compound	system	method	remark	C_Q(¹⁷O) [MHz]
a-InGaZnO4 cooled at a rate of 3 × 10¹² K/s	O atom (bonded to 1 In, 1 Ga and 1 Zn; 2.71 Å from the defect) at an O vacancy holding one H (charge -1; as H on metal; the missing O was bonded to 1 In, 1 Ga and 2 Zn; nearest metals Zn at 1.6 Å, Zn at 1.9 Å, Ga at 2.2 Å, In at 2.6 Å and Ga at 3.0 Å)	HSE06 on r2SCAN geometries	such values missed their lab check; a learned potential made the glass; metals trap two of the electrons, and in HSE06 such forms are almost never as stable as charge +1	4.48